rock-salt SnSe in Fm-3m, Nb substituting for Sn, 12.5% Nb
functional: DFT-r2SCAN
remark: doubtful: the moment doesn't fit the electron count, so bands are partly filled on this k-mesh
net spin magnetization integrated over the cell: 2.878 μ_B
largest atomic spin magnetic moment: 2.171 μ_B